{"compound": "rhombohedral Cl6Cu2Ti", "space_group": "No. 148", "method": "r2SCAN meta-GGA", "ε_elec from r2SCAN": 7.18}
{"compound": "orthorhombic potassium metasilicate", "space_group": "No. 63", "method": "r2SCAN meta-GGA", "ε_elec from r2SCAN": 2.38}